crystal; symmetry; theory; E_vac − EF [eV]
Sr3In4Ga2As6(010) slab; C2/c; r²SCAN; 3.4
NbBe2C2(01-11) slab; P-3m1; r²SCAN; 3.5